formula  symmetry  system  method  result
Si2GeSn  P3m1  +2% biaxial strain in the (0001) plane  GFN1-xTB (tight binding)  volume 25.8 Å³/atom
trigonal In$_{2}$Ga$_{6}$Te$_{3}$Se$_{5}$  #156  at p = 2 GPa  HSE06@PBE  calculated smallest direct gap 1.042 eV